DFT results

trigonal NaLiBe₂Sb₂ (space group P-3m1); HSE06; computed Eg 1.4 eV
orthorhombic TaTi₂N₃ (space group Amm2); BLYP; computed Eg 0.0 eV
wurtzite InSb (space group P63mc), +1.5% shear strain between [0001] and [1-100]; HSE12; computed Eg 0.6 eV; vs observed: unstrained InSb (sphalerite, F-43m): band gap 0.18 eV (at Γ)
orthorhombic Sr₂CdSb₂ (space group Cmc2₁), uniaxially strained by +0.5% along [001]; LAK; computed Eg 1.1 eV
rhombohedral Ge₃Pb₅ (space group R3m); HISS+SOC; computed Eg 0.0 eV
cubic ScCu₄Zn (space group F-43m); HSE06; computed Eg 0.0 eV
Bi2Te3-type In₂Te₃, uniaxially strained by +3% along [11-20]; optB88-vdW; computed Eg 0.0 eV; vs observed: unstrained In2Te3 (F-43m): band gap 1.0 eV (298 K)
tetragonal Ti₂PdNi₃Al₂ (space group P-4m2), sheared by +1.5% between the [001] and [100] axes; HSEsol+SOC; computed Eg 0.0 eV
hexagonal BaAgSn (space group P-6m2); r²SCAN; computed Eg 0.0 eV
YLaAgCu (space group F-43m); r²SCAN; computed Eg 0.0 eV
rhombohedral SrCaBi₂O₆ (space group R3), (10-10)-plane biaxial strain: -0.75%; PBEsol; computed Eg 2.0 eV
orthorhombic Ti₂Zn₂Sn (space group Cmmm), lattice fixed to that of Sc₂Zn₂Sn; vdW-DF3-opt1; computed Eg 0.0 eV
monoclinic MgAu₂F₈ (space group C2/m), (001)-plane biaxial strain: -1.5%; HSE06+D3(BJ); computed Eg 4.0 eV
tetragonal ZnRu₂B₂ (space group P4/mbm); LDA; computed Eg 0.0 eV
orthorhombic SnGe₄ (space group Imma), (100)-plane biaxial strain: +2.4%; r²SCAN+rVV10; computed Eg 0.0 eV
Hg4PbSe4Te (space group Imm2); HSE06; computed Eg 0.5 eV
rhombohedral In₅Ga₃As₈ (space group R3m); BEEF-vdW; computed Eg 0.0 eV
tetragonal Sc₂TiZn (space group P4/mmm); HSE06; computed Eg 0.0 eV
trigonal Sc₂AlN₃ (space group P-3m1); PBEsol; computed Eg 0.3 eV
rhombohedral In₂Ga₃P₃As₂ (space group R3m); HSE03; computed Eg 0.8 eV
tetragonal TaAu (space group P4/nmm), uniaxially strained by +1.2% along [100]; AM05; computed Eg 0.0 eV
orthorhombic Pt₂PdB (space group Imma); HSE12s; computed Eg 0.0 eV
tetragonal In₃AuSb₄ (space group I-42m); HSE06; computed Eg 0.0 eV
trigonal Ta₂Re₂S₇Se (space group P3m1); LDA; computed Eg 0.0 eV
tetragonal PtS (space group P4₂/mmc), pressure: 9 GPa; HSEsol; computed Eg 1.5 eV; vs observed: PtS (P42/mmc) at ambient pressure: optical gap 0.8 eV (300 K, direct)
tetragonal Ba₂HfS₂Se₂ (space group I4/mmm); TASK; computed Eg 1.5 eV
YGaF6 (space group Fm-3m), +2% biaxial strain in the (001) plane, other dimensions held; HSE06; computed Eg 8.7 eV
orthorhombic HfTaNbC₃ (space group Imm2), uniaxially strained by -1.5% along [100]; HSE06; computed Eg 0.0 eV
trigonal Ca₂OsO₆ (space group P-3); HSE06; computed Eg 2.0 eV
zinc-blende CdS, uniaxially strained by +1% along [001]; r²SCAN; computed Eg 1.5 eV; vs observed: unstrained CdS (sphalerite, F-43m): band gap 2.42 eV (298 K)
tetragonal RuPt (space group P4/mmm), sheared by +3.6% between the [100] and [001] axes; HSE06; computed Eg 0.0 eV
TaWS2Se2 (space group P3m1), +3% biaxial strain in the (0001) plane; HLE17; computed Eg 0.0 eV